Simulation summary

Compound & Symmetry & System & Method & Remark & Result & lab value \\
\hline
hcp Hf & - & (10$\bar{1}$0) surface plane, 16.6 Å thick film & PW91 & - & work function 3.93 eV & Hf (P63/mmc): work function = 3.53 eV (thermionic) \\
C49-TiSi$_{2}$ & - & (110) surface plane, 10.3 Å thick film & PW91 & - & density of states within about 0.2 eV of the Fermi level 0.463 states/eV per atom & - \\
Pt$_{3}$Se$_{4}$Te$_{2}$ & C2/m & - & PET-OMAD-S (machine-learned potential) & doubtful: it relaxed to a cell whose proportions differ from the given one's by over 8% & shear modulus (Hill average) 28.64 GPa; Young's modulus (Hill average) 74.44 GPa; Poisson's ratio (Hill average) 0.299; longitudinal speed of sound in a polycrystal 3.176 km/s; transverse speed of sound in a polycrystal 1.699 km/s; elastic Debye temperature 203.2 K & - \\
rhombohedral LaAlO$_{3}$ & - & (11$\bar{2}$0) surface plane, 8.0 Å thick film & GGA-PBEsol & - & electron affinity 2.45 eV & - \\
ordered CdS$_{0.5}$Se$_{0.5}$ & P4/mmm & (110) surface plane, 8.3 Å thick film & DFT-LDA & - & surface energy 0.45 J/m² & - \\
Ag$_{3}$TeS$_{3}$Cl & R3m & - & PET-OMat-S+D3(BJ) (machine-learned potential) & - & shear modulus (Hill average) 7.27 GPa; Young's modulus (Hill average) 20.60 GPa; elastic constant C11 68.02 GPa; elastic constant C12 40.35 GPa; elastic constant C13 30.55 GPa; elastic constant C33 46.57 GPa & - \\
LiPd$_{4}$AgAl$_{2}$ & R$\bar{3}$m & - & MACE-MPA-0 (machine-learned potential) & - & elastic constant C44 34.30 GPa & - \\
α-quartz GeO$_{2}$ & - & neutral oxygen vacancy, 27-atom supercell & HSE06@PBE & - & computed widest gap near the Fermi level 5.065 eV; computed gap between filled and empty levels 5.065 eV & undoped GeO2 (hexagonal, quartz type, P3121): band gap = 6.6 eV \\
ordered InSe$_{0.5}$S$_{0.5}$ & P$\bar{6}$m2 & neutral native sulfur interstitial, 32-atom supercell & PBE+D3(BJ) & - & largest shift of a host atom 0.863 Å & - \\
ordered PbTe$_{0.5}$S$_{0.5}$ & P4/mmm & - & GGA-PBEsol & - & energy of formation -0.37 eV per atom & - \\
MgZn4O5 & R-3m & neutral Mg vacancy, 40-atom cell & AM05 & doubtful: the moment doesn't fit the electron count, so bands are partly filled on this k-mesh & net spin moment of the cell 1.89 μB; largest spin moment on one atom 0.148 μB & - \\
Cs2PtCl3F3 & Fmm2, #42 & - & GGA-PBEsol & doubtful & mean electron mass 1.13 electron masses & - \\
Fe2CoNi & P4/mmm & (110) surface, 6.0 Å film & DFT-LDA & - & net moment 1.91 μB per atom & - \\
rock-salt LaSe & - & (110) surface plane, 12.7 Å thick film & DFT-LDA & - & surface energy 1.09 J/m² & - \\
roquesite (CuInS$_{2}$) & - & (110) surface plane, 7.8 Å thick film & GGA-PBEsol & - & surface energy 0.50 J/m² & - \\
CrSiTe$_{3}$ & R$\bar{3}$ & aluminum incorporated on the silicon sublattice, 1 out of 6 & rev-vdW-DF2 & doubtful: the moment doesn't fit the electron count, so bands are partly filled on this k-mesh & net spin moment of the cell 17.9 μB; largest spin moment on one atom 3.042 μB & - \\
NaSi$_{2}$N$_{3}$ & Cmc2$_{1}$ & (110) surface plane, 4.8 Å thick film & HSE06@PBE & - & electron affinity 1.17 eV & - \\
CdO & F$\bar{4}$3m & (110) surface plane, 3.6 Å thick film & GGA-PBE & doubtful: it includes the strain energy of another functional's geometry & surface energy 0.66 J/m² & CdO (Fm-3m): mean surface energy = 0.5 J/m² (rough surface enthalpy from heat of dissolution of powder, heat of solution calorimetry) \\
Ga$_{4}$Bi$_{3}$Sb & I4mm & - & GGA-PBE & - & density of states within about 0.4 eV of the Fermi level 0.341 states/eV per atom & - \\
SiGe7 & P-43m & - & GFN1-xTB (tight binding) & - & transverse speed of sound in a polycrystal 2.735 km/s; elastic Debye temperature 314.6 K & - \\
alpha-quartz SiO2 & P3121 & (0001) surface, 10.9 Å film & GGA-PBEsol & - & surface energy 2.40 J/m² & SiO2 (quartz, P3121): mean surface energy = 0.78 J/m² (powder) \\
TaWS2Se2 & P-6m2 & neutral Se interstitial, 24-atom cell, from the pure elements & DFT-LDA & doubtful: it includes the strain energy of another functional's geometry & defect formation energy 2.06 eV & - \\
ordered Hf$_{0.5}$Ti$_{0.5}$O$_{2}$ & Pc & neutral hafnium vacancy, supercell size: 24 atoms, reference: pure elements & GGA-PBEsol & - & defect formation energy 16.42 eV & - \\
PtPb$_{4}$ & Ccce & - & GGA-PBEsol & - & lattice constant a 6.675 Å; lattice constant b 12.12 Å; lattice constant c 6.672 Å; density 12.60 g/cm³; mean distance to the nearest neighbour 2.881 Å; shortest distance between two atoms 2.881 Å & - \\